Compound & Symmetry & System & Method & Remark & Result & measured \\
\hline
AgK4Cl5 (100) surface & #79 & slab thickness = 4.8 Å & DFT-r2SCAN & - & ionization energy 5.2 eV & - \\
AgTi3S6 & #163 & neutral Ti self-interstitial (Ti_i), supercell size: 40 atoms, reference: pure elements & DFT-r2SCAN & - & formation enthalpy -1.3 eV & - \\
VHf2N3 & #164 & - & SevenNet-l3i5 (machine-learned potential) & - & K_0 231 GPa & - \\
ZnHg3Cd2S6 & #156 & neutral vacant Hg site (VHg) (site 2 of 3), supercell size: 48 atoms, reference: pure elements & r²SCAN+D4 & doubtful & formation enthalpy 2.6 eV & - \\
orthorhombic ZnSiN2 & Pna21 & V substituting for Si, 1 in 8 & DFT-HSE06 & - & a 5.291 Å; unit cell dimension b 6.274 Å; unit cell dimension c 5.044 Å; mean dopant-site bond length (CN = 4) 1.860 Å; relative variation of the volume per atom 1.634 % & - \\
cubic antiperovskite Ca3GeO & #221 & Sb replacing Ge (SbGe), sublattice concentration 1/8 & DFT-HSE06 & doubtful: it includes the strain energy of another functional's geometry & ΔE_sub -0.5 eV & - \\
quicklime (0001) surface & #194 & slab thickness = 9.5 Å & r²SCAN-L & doubtful: it includes the strain energy of another functional's geometry & surface formation energy 0.7 J/m² & CaO (Fm-3m): mean surface energy 1.31 J/m² (296 K, total surface energy, heat of solution) \\
CuPt2Co2 (010) surface & #44 & slab thickness = 3.6 Å & DFT-r2SCAN & - & magnetic moment per atom 1.0 μB per atom & - \\
CuPd2Ca2 & #43 & - & DFT-HSE06 & doubtful: it includes the strain energy of another functional's geometry & ΔH_f -0.6 eV atom⁻¹ & - \\
Zn5Ir2La5 (100) surface & #12 & slab thickness = 17.2 Å & DFT-r2SCAN & - & surface formation energy 0.9 J/m² & - \\
NiCsI3 (10-10) surface & #194 & slab thickness = 20.5 Å & DFT-PBEsol & not the ground state & magnetic moment per atom 0.4 μB per atom & - \\
AlGa4Ag3Ca2 & #115 & neutral vacant Ag site (VAg) (5-fold site), supercell size: 30 atoms & DFT-HSE06 & - & density of states N(E) averaged over approximately E_F ± 0.4 eV 0.382 states/eV per atom & - \\